Computed values

crystal, system, theory, remark, segregation energy from the film's middle (negative if favorable) [eV per Si]
a free-standing (0001) film of 6 cation layers cut from hexagonal (P-3m1) La2O3, "indexed on a 3.9 × 3.9 × 6.1 Å cell, 2×2 cell, bare, doped with 1 Si for La and 1 N for O per 53 Å² cell, dopants in the second cation layer", PBEsol on r2SCAN+rVV10 geometries, the same calculation in r2SCAN+rVV10 missed its lab check, -0.137
"freestanding Hf0.5Zr0.5O2 membrane with (111) faces and 6 cation layers, derived from the polar oIII polymorph (Pca2_1)", "polar axis c, Hf and Zr in alternate planes, 1×2 cell, with 2 × (OH⁻ added on the positive face and H⁺ added on the negative face), doped with 1 Si for Hf per 91 Å² cell, dopants in the outermost cation layer at the polarization's negative face", r2SCAN on r2SCAN+rVV10 geometries, the same calculation in r2SCAN+rVV10 missed its lab check, -1.702